First-principles data

When the aqueous cleavage of the Si-O bond of Si(NH2)(OH)2-OSiH3 (a cluster model of silicon oxynitride) by water (helped by H3PO4) (3 further explicit waters, etchant at 1 mol/L, associative path) is calculated with ωB97M-V/C-PCM//B3LYP-D4 (remark: this method missed its lab check; the change with temperature is unreliable; probably overstates the barrier, as another protonated group would leave first), the log10 of the Eyring rate per bond in s⁻¹ (80 °C, 1 mol/L of etchant) is 4.5 and the log10 of the Eyring rate per bond in s⁻¹ (160 °C, 1 mol/L of etchant) is 3.9.

We ran r²SCAN ΔSCF on r²SCAN+rVV10 geometries on a C atom (in C7H9Ru; bonded to 3 C and Ru) of the adsorbed product of the step O-H* + Ru(EtCp)(dmpd) → O-Ru(EtCp)* + Hdmpd (dmpd = 2,4-dimethylpentadienyl) on α-cristobalite SiO2(101) slab with single (Q3) silanols at a coverage of 4.9 nm⁻² (adsorption density 0.61 nm⁻²) (remark: its lab check passed, but had no case like this; the product may have lower forms) and found that its core-level C 1s binding energy (from the vacuum level of the adsorbate-free surface, calibrated to one measured line) is 290.61 eV.

We ran ωB97M(2)//PBE0-D3(BJ) on the gas-phase reaction BCl2(NEtMe) → BCl2 + NEtMe (remark: not checked against measurements) and found that its bond dissociation enthalpy at 298 K is 529.9 kJ/mol.

We ran optB88-vdW//rev-vdW-DF2 on the elementary step CCHCHC(C)CHC* + * → CCHCHCC* + CHC* on Rh(211) (remark: not checked against measurements) and found that its reaction energy (each species adsorbed separately) is -0.35 eV.

When the reaction O-H* + hexyne → O-(hexyne·H)* (hexyne = 3-hexyne) on hydroxylated m-ZrO2(-111) with 4.5 bridging OH/nm² (1.33 nm² supercell, gas pressure 10 Pa) is calculated with transition-state theory on ωB97M-V//r²SCAN+rVV10 (remark: r2SCAN+rVV10 missed its lab check on sticking probabilities; a lower path may exist; the product can fall back, so it assumes a further step that takes 1 s), the log10 of the net rate per site in s⁻¹, ignoring competing reactions (150 °C) is -6.6, the log10 of the net rate per site in s⁻¹, ignoring competing reactions (250 °C) is -5.9, the log10 of the net rate per site in s⁻¹, ignoring competing reactions (350 °C) is -7.1 and the log10 of the net rate per site in s⁻¹, ignoring competing reactions (450 °C) is -8.2.

We ran binary-encounter-Bethe (BEB) theory on Hartree-Fock orbitals with an ωB97M-V threshold on gaseous SiMeEt (name: ethyl(methyl)silicon) (remark: not checked against measurements) and found that its electron-impact ionization rate coefficient (Maxwellian electrons, kT = 2 eV) is 7e-16 m³/s, its electron-impact ionization rate coefficient (Maxwellian electrons, kT = 3 eV) is 4.1e-15 m³/s, its electron-impact ionization rate coefficient (Maxwellian electrons, kT = 5 eV) is 2.1e-14 m³/s and its electron-impact ionization rate coefficient (Maxwellian electrons, kT = 10 eV) is 9.7e-14 m³/s.

When the gas-phase reaction Si2Cl6 → SiCl4 + SiCl2 is calculated with transition-state theory on ωB97M(2)//PBE0-D3(BJ) with Lindemann falloff (remark: the same calculation in ωB97M-V missed its lab check on main-group rates), the log10 of the rate constant in s⁻¹ (300 °C, in 100 Pa of N2) is -4.4.

When the reaction [C6H6N]* + Ru(EtCp)2 → EtCp* + [C6H6N]Ru(EtCp) (Ru(EtCp)2 = bis(ethylcyclopentadienyl)ruthenium) at a full inhibitor layer of aniline (bound by aniline + OH* → C6H6N* + H2O; 3.6 per nm²), less one molecule per cell, on wurtzite CoO(0001) with 5.7 bridging OH per nm² (a model of native cobalt oxide) (1.40 nm² supercell, gas pressure 10 Pa) is calculated with transition-state theory on r²SCAN+rVV10 (remark: not checked against measurements; from a constrained structure, not a true saddle; with estimated vibrations), the log10 of the net rate per site in s⁻¹, ignoring competing reactions (150 °C) is -34.1, the log10 of the net rate per site in s⁻¹, ignoring competing reactions (250 °C) is -27.0 and the log10 of the net rate per site in s⁻¹, ignoring competing reactions (350 °C) is -22.2.

When the reaction N(surface) + 3/2 F2(g) → 3 F(surface) + 1/2 N2(g) on rearranged bare β-Si3N4(0001) after 3-for-1 replacement of nitrogen by fluorine (0.7 N replaced per nm²) (1.50 nm^2 surface supercell) is calculated with rev-vdW-DF2//r²SCAN+rVV10 (remark: not checked against measurements; a rebuilt layer, which a real surface needn't reach; its edge-sharing tetrahedra may be unusually reactive), the mean reaction energy (from zero up to this coverage) is -14.71 eV.

We ran r²SCAN + Boltzmann transport with a constant mean free path on LaRhIn (P-62m, #189) (DFT-r2SCAN optimised crystal structure) (remark: this method missed its lab check; the bands' parts of the mean Hall coefficient nearly cancel, so unequal scattering could change even its sign) and found that its apparent carrier density from the size of the mean Hall coefficient at 295 K is 21.0 ×10²² cm⁻³ and its Hall mobility at 295 K per nm of mean free path is 0.169 cm²/(V s).

We ran HSE06 on a Ge dangling bond (backed by three O) with P in place of the Ge near the interface of nitrided GeO2 on Ge(001) (5.1 Å into the amorphous GeO2 from interface 1) (remark: one site in one model) and found that its net spin moment (charge state +1) is 1 μB, its length of the P atom's shortest bond, to O (charge state +1) is 1.52 Å, its intrinsic atomic orbital (IAO) charge of the P atom (charge state +1) is 1.77 e and its largest Hirshfeld spin of one atom, on P (charge state +1) is 0.59 μB.

We ran rev-vdW-DF2//r²SCAN+rVV10 on tricarbonyl(trimethylenemethane)ruthenium adsorbed on a full inhibitor layer of ethanol (bound by EtOH → C2H5O* + ½ H2; 5.9 per nm²), less one molecule per cell, on clean (110) surface of molybdenum (simulation cell cross-section 1.54 nm²) (remark: not checked against measurements; it binds more strongly between the inhibitors; the reference layer relaxed to a lower form) and found that its molecular adsorption energy (negative if bound) is -0.10 eV.

When an O atom (bonded to N) of intact adsorbed N2O on bare, unpassivated amorphous InGaZnO4 (adsorption density 0.86 nm⁻²) is calculated with r²SCAN ΔSCF on r²SCAN+rVV10 geometries (remark: not checked against measurements; one small patch, and a learned potential made the glass), the initial-state part of the O 1s shift (relative to O bonded to N in gaseous N2O) is 1.80 eV.

When the recoil ejection of SiH from the surface of (100)-oriented Si0.5Ge0.5 (2×1 surface reconstruction, termination of 1 H/dimer atom) (kick 25° from the outward normal at a random open azimuth to the group SiH as a whole, which has 3 Si-Ge bonds to the surface and whose Si lies 1.47 Å below the highest atom, 1.22 nm² cell at 0 K, one trajectory after a recoil of 8.095 eV) is calculated with r²SCAN molecular dynamics, the kinetic energy of the SiH along the normal (at 8.74 fs) is 5.58 eV, the kinetic energy of the SiH along the normal (at 16.92 fs) is 3.78 eV, the kinetic energy of the SiH along the normal (at 29.1 fs) is 1.89 eV, the kinetic energy of the SiH along the normal (at 45.59 fs) is 1.02 eV, the kinetic energy of the SiH along the normal (at 68.07 fs) is 0.46 eV and the kinetic energy of the SiH along the normal (at 100.56 fs) is 0.32 eV.

We ran a collision-limit estimate on CCSD(T)//PBE0-D3(BJ) on the gas-phase reaction VCl3(OSiMe3) → VCl3 + OSiMe3 (remark: not checked against measurements; the program warned about an electronic state) and found that its log10 of an upper bound on the high-pressure rate constant in s⁻¹ (200 °C) is -27.4, its log10 of an upper bound on the high-pressure rate constant in s⁻¹ (300 °C) is -19.2 and its log10 of an upper bound on the high-pressure rate constant in s⁻¹ (400 °C) is -13.5.

We ran HSE06 ΔSCF on r²SCAN+rVV10 geometries on a C atom (bonded to H, 2 C and Y; C-C 1.41 Å, C-Y 2.72 Å; one of 6 alike) of gaseous tris(methylcyclopentadienyl)yttrium (Y(MeCp)3) (isolated molecule) (remark: its lab check passed, but lacked some of these elements) and found that its core-level C 1s binding energy (from the vacuum level, calibrated to one measured line) is 289.36 eV and its core-level C 1s binding-energy shift (relative to C bonded to 4 H in gaseous CH4) is -1.48 eV.

We ran harmonic transition-state theory on RPBE//rev-vdW-DF2 on *H2O + *F → *HF + *OH on Ir(211) (remark: the saddle is mainly another motion than the bond's breaking) and found that its log10 of the forward rate constant in s⁻¹ (200 °C, per site at unit coverages) is 7.3, its log10 of the forward rate constant in s⁻¹ (300 °C, per site at unit coverages) is 7.9, its log10 of the forward rate constant in s⁻¹ (400 °C, per site at unit coverages) is 8.3 and its log10 of the backward rate constant in s⁻¹ (300 °C, per site at unit coverages) is 8.2.

When an O atom (bonded to 2 In, 1 Ga and 1 Zn; 2.84 Å from the defect) at interstitial H (charge -1; as H on metal; nearest metals In at 1.8 Å, Ga at 1.9 Å, In at 2.8 Å, In at 3.0 Å and In at 3.2 Å) in amorphous InGaZnO_x (In/Ga/Zn molar ratio 3/1/1) is calculated with LAK on r²SCAN geometries (remark: such values missed their lab check; a learned potential made the glass; usually not the lowest form at this charge), the quadrupole coupling C_Q of ¹⁷O is -2.23 MHz.

We ran rev-vdW-DF2 on cyclo[CCCCHCHCH] adsorbed on Al-terminated RuAl(100) (remark: this method missed its lab check) and found that its formation energy (against CH4(g) and H2(g)) is 7.47 eV.

We ran r²SCAN+rVV10 on Hf0.5Zr0.5O2 (Pca2₁) doped with Ti at 6.25% of the cation sublattice ((111)-oriented film at +2% biaxial strain, single Hf15Zr15Ti2O64 special quasirandom structure) and found that its mean Bader charge of Ti is 2.36 e, its mean Bader charge of Hf is 2.73 e, its mean Bader charge of Zr is 2.69 e and its mean Bader charge of O is -1.35 e.

We ran HSE06 on r²SCAN geometries on an In atom (bonded to 5 O at 2.08 to 2.24 Å) in amorphous In2O3 (defect-free, quenched sample 2) (remark: such values missed their lab check, which had only other elements; a learned potential made the glass) and found that its quadrupole coupling C_Q of ¹¹⁵In is 388 MHz.

When the reaction AlH(N(CH3)3)* → AlH* + N(CH3)3* on Al-terminated θ-CuAl2(001) is calculated with harmonic transition-state theory on RPBE//rev-vdW-DF2, the log10 of the forward rate constant in s⁻¹ (200 °C) is 8.0, the log10 of the forward rate constant in s⁻¹ (300 °C) is 9.0, the log10 of the forward rate constant in s⁻¹ (400 °C) is 9.6 and the log10 of the backward rate constant in s⁻¹ (300 °C, per site at unit coverages) is 10.6.

When an N atom (bonded to 2 H and C, and to Ru of the surface) of intact adsorbed aniline on pristine ruthenium (0001) substrate (adsorption density 0.99 nm⁻²) is calculated with r²SCAN+rVV10, the bond length N-H is 1.01 Å, the bond length N-C is 1.41 Å, the bond length N-Ru (to the surface) is 2.21 Å and the height above the adsorbate-free surface's top heavy atom is 2.2 Å.

We ran scalar-relativistic r²SCAN on the isolated neutral Ca–Fe diatomic system (lowest-energy state found, ratio of the interatomic potential to the unscreened nuclear repulsion) (remark: not checked against measurements) and found that its screening function (0.2 Å apart) is 0.262, its screening function (0.25 Å apart) is 0.203, its screening function (0.3 Å apart) is 0.157, its screening function (0.35 Å apart) is 0.123, its screening function (0.4 Å apart) is 0.0978 and its screening function (0.45 Å apart) is 0.0798.